r2SCAN meta-GGA predicts that the (10-1) monoclinic ordered Sr$_{0.5}$Ca$_{0.5}$O$_2$ surface (No. 5) has a specific surface energy of 0.51 J/m2.
r2SCAN+rVV10 predicts that orthorhombic LaCuTe$_2$ (No. 62) has an average volume per atom of 28.6 Å³/atom.